Computed values

According to HSEsol, trigonal GaBSb2 (space group P3m1) has a calculated band gap of 0.00 eV.
At the r²SCAN level, Au5Ag6Sb3 (space group P3m1) shows a calculated band gap of 0.00 eV.
According to HSE06@PBE, orthorhombic Pb2AsI (space group Amm2) (at a pressure of 3 GPa) has a calculated band gap of 0.42 eV.
According to rSCAN, cubic Bi2Na (space group Fd-3m) has a calculated band gap of 0.00 eV.
According to HSE06@PBE, rhombohedral BeK4P2 (space group R-3m) has a calculated band gap of 1.76 eV.
According to LDA, SnCuO2 (space group P4mm) (on the lattice of SnCdO2) has a calculated band gap of 0.00 eV.
According to PBE, monoclinic WTaCN (space group Cm) (with the lattice vectors of TaNbCN) has a calculated band gap of 0.00 eV.
According to HSE06@PBE, magnesium monoxide (-2.4% biaxial strain parallel to (001), zero out-of-plane strain) has a calculated band gap of 6.71 eV. In the lab, unstrained MgO (Fm-3m) shows a band gap of 7.77 eV.
At the optB88-vdW level, hexagonal MoNbN2Br2 (space group P-6m2) shows a calculated band gap of 0.00 eV.
According to r2SCAN+D3(BJ), In2PAs (space group P-4m2) (+2% biaxial strain in the (100) plane) has a calculated band gap of 0.40 eV.
According to WC, rhombohedral ordered Ta0.5Nb0.5C (space group R-3m) (at a pressure of 1.5 GPa) has a calculated band gap of 0.00 eV.
At the PBEsol level, wurtzite AlP (space group P63mc) (at 1 GPa) shows a calculated band gap of 1.81 eV. As measured, AlP (F-43m) at ambient pressure has a band gap of 2.43 eV.
According to PBEsol, orthorhombic ordered Hf0.25Ti0.75O2 (space group C222) (+4.5% biaxial strain parallel to (010), zero out-of-plane strain) has a calculated band gap of 2.04 eV.
According to PBE, Re3Ir (space group I4/mmm) (+1% biaxial strain in the (001) plane) has a calculated band gap of 0.00 eV.
According to PBEsol, monoclinic Al4GeO8 (space group C2/m) has a calculated band gap of 3.88 eV.
At the r2SCAN+D3(BJ) level, monoclinic ordered ZrSe1.5Te0.5 (space group Cm) (+1% (100) biaxial strain) shows a calculated band gap of 0.22 eV.
At the PBE level, zinc-blende InP (space group F-43m) (+1% biaxial strain in the (001) plane) shows a calculated band gap of 0.57 eV. Experiment gives unstrained InP (F-43m) a band gap of 1.34 eV (298 K).
At the HSE06 level, rhombohedral AlBAs2 (space group R3m) shows a calculated band gap of 1.19 eV.
At the HSE06@PBE level, rutile GeO2 (space group P42/mnm) (started as rutile) shows a calculated band gap of 2.96 eV. When it is measured, the band gap is 4.6 eV (rutile).
According to GW (G₀W₀@PBE), SiO2 (space group C2221) (+3% uniaxial strain along [001]) has a calculated band gap of 8.70 eV. Experiment gives unstrained SiO2 (amorphous, fused silica) a band gap of 9.0 eV (298 K).
According to GW (G₀W₀@PBE), sinoite (disilicon dinitride oxide) (uniaxial strain ε = -2% along [100]) has a calculated band gap of 7.10 eV.
According to PBEsol, CoCuAl3 (space group I4mm) (+1% biaxial strain in the (001) plane) has a calculated band gap of 0.00 eV.
According to r²SCAN, tetragonal SnZnO2 (space group P4mm) has a calculated band gap of 1.73 eV.
At the HSE06 level, tetragonal MgNaAs (space group P4/nmm) (uniaxial strain ε = -1.5% along [100]) shows a calculated band gap of 1.76 eV.
According to r²SCAN, orthorhombic GaInPSb (space group Pmm2) (-2.4% (100) biaxial strain) has a calculated band gap of 0.16 eV.
At the SCAN level, monoclinic Ga2In2PSbAs2 (space group C2) (remark: doubtful: so small a gap may close between the k-points) shows a calculated band gap of 0.02 eV.
At the PBE level, Pt4GeSi3 (space group Pm) (at 16 GPa) shows a calculated band gap of 0.00 eV.
According to PBE, orthorhombic Hf2SnSiO8 (space group Immm) has a calculated band gap of 2.18 eV.
According to HSE06@PBE, orthorhombic BaCsBr3 (space group Pnma) has a calculated band gap of 5.51 eV.
According to revPBE, HfTa3C4 (space group C2/m) has a calculated band gap of 0.00 eV.
According to PBE0@PBE, monoclinic SnGeSiN4 (space group Cm) (+1% biaxial strain parallel to (001), zero out-of-plane strain) has a calculated band gap of 2.90 eV.
At the PBEsol level, LiNbO3-type magnesium metasilicate (uniaxial strain ε = -2.4% along [1-100]) shows a calculated band gap of 5.54 eV. In the lab, unstrained MgSiO3 (enstatite, Pbca) shows a band gap of 8.8 eV (300 K, normal-incidence specular reflectance).